an adsorbed Ni monomer on compressively strained Ta(110) (1.5%, biaxial) was studied in r²SCAN+rVV10, where its distance to the closest Ta atom at the energetically most favorable site equals 2.42 Å, its perpendicular height over the clean surface's highest atom, in the most favorable site equals 1.75 Å, its Bader charge at the lowest-energy site equals -0.65 e and its unsigned Hirshfeld spin moment of the adatom in its ground-state adsorption site equals 0.00 Bohr magnetons.